First-principles data

1. Ba3V2O3S4 (P63), (11-20) surface, ending in Ba over S: DFT (r2SCAN) empty surface state depth below EC 0.12 eV, mean in-plane tensile surface stress 0.6 N/m
2. Al2GeSe (I-42d), (101) surface, ending in half a plane of Al over Se, from the bulk band edges: DFT (r2SCAN) E_vac − E_CBM 3.55 eV
3. tetragonal Fe7 Zn1 (I4/mmm), (110) surface, Fe3Zn termination above 4 Fe: DFT (r2SCAN) work function Φ 3.77 eV
4. trigonal La2 O2 Se1 (P-3m1), point defect Se_i: DD-RSH-CAM (0/2-) charge transition level above the VBM 1.88 eV, (0/2-) charge transition level below the CBM 2.05 eV
5. monoclinic Mg1 Se2 Zn1 (Cm), point defect N_Se, Wyckoff position 2a (0.44, 0, 0.8): r²SCAN+rVV10 with HSE06 band edges (remark: further charges may be stable) number of unpaired electrons per defect of charge 0 1, number of unpaired electrons per defect of charge -1 0.00
6. Ge, Cl diffusing interstitially, q=+1: CCSD(T) embedded in RPA+ (remark: The program warned of gap_may_close; The program warned of embedding_orbital_count_uncertain and gap_may_close; not checked against measurements) ΔEm for three-dimensional migration 1.81 eV
7. stannite-type Cu2CdSnS4, (102) surface, 2 S termination above Cu2CdSn, from the bulk band edges: hybrid DFT (HSE06) E_vac − E_CBM 4.70 eV
8. stillwellite-type SrBPO5, (21-30) surface, O (out of BO2) termination above O (out of BO3), SrPO2 (out of Sr2BP2O2), O, SrP (out of SrPO), BO (out of BO2), O, 2 O (out of 3 O), O, BO3, SrBPO2 (out of Sr2BP2O2), O, SrP (out of SrPO) and BO2, from the bulk band edges: hybrid DFT (HSE06) ionization potential (IP) 8.27 eV
9. Cs(NH3)NH2 (Pnma), K on Cs's site: r²SCAN with HSE06 band edges (1+/0) charge transition level above the VBM 0.89 eV, (1+/0) charge transition level below the CBM 3.04 eV
10. monoclinic Ba1 Cl6 Pt1 (C2/c), point defect Fe_Pt: r²SCAN+rVV10 with HSE06 band edges zero-phonon energy for electron capture at a centre of charge 0 1.73 eV, E_rel (e⁻ capture at q = 0) 0.60 eV, mean phonon energy Eph for capture of an electron by the 0 charge state 32 meV, classical nonradiative multiphonon (NMP) barrier for electron capture in charge state 0 0.54 eV, PL band maximum ħω_max for radiative capture of a CBM electron in charge state 0 1.13 eV, emission FWHM at 300 K for electron capture in charge state 0 0.44 eV
11. La3Au3Bi4 (I-43d), C on Bi's site, in the growth that favours it most: r²SCAN+rVV10 with HSE06 band edges formation energy at the VBM for charge state +1 3.90 eV, formation energy at the VBM for charge state 0 4.07 eV, formation energy at the VBM for charge state -1 4.27 eV
12. tetragonal Hf3 O8 Si1 (I-42m), point defect Al_Hf, 4d site at (0, 0.5, 0.25): r²SCAN with HSE06 band edges emission FWHM at 300 K for electron capture in charge state 0 0.72 eV
13. monoclinic Ga1 In1 O4 Zn1 (P2/m), V_Zn–Ga_Zn pair, chemically ordered alloy: DFT (r2SCAN) lowest energy found relative to the nearest-neighbour configuration for defects 4.61 Å apart in charge state -1 0.24 eV, lowest energy found relative to the nearest-neighbour configuration for defects 4.68 Å apart in charge state -1 0.17 eV
14. monoclinic B4 Dy4 F2 O11 (C2/c), (20-1) surface, BO (out of BOF) termination above F (out of BOF), O, O, O, B, DyO, Dy2O, DyO, B, O, O, O, BOF, BOF and O: DFT (r2SCAN) (remark: 4f levels left out) occupied surface-state level above the bulk VBM 0.71 eV, empty surface state depth below EC 0.79 eV, mean in-plane tensile surface stress 0.8 N/m
15. wurtzite AlAs (P63mc), point defect Be_Al, growth conditions giving the lowest defect formation energy: r²SCAN with HSE06 band edges formation energy at the VBM for charge state 0 0.98 eV, formation energy at the VBM for charge state -1 1.07 eV
16. Mn0.5Fe0.5CoP (Pnma), random substitutional alloy: DFT (r2SCAN) formation energy from the elements -0.54 eV per atom